Calculated properties

When SrCa2H6 (P-3m1) is calculated with r2SCAN+rVV10, the maximum eigenvalue of the hole effective-mass tensor is 0.33 m_e, the energy separation between the highest and second-highest valence bands at the VBM k-point is 2.00 eV, the minimum CB to CB+1 separation ΔE_min around the CBM is 1.43 eV and the minimum VB1–VB2 splitting over states near the VBM is 1.73 eV.
We ran HSE on NaCuHfSe₂S (Cmcm, no. 63) and found that its theoretical Eg is 1.23 eV.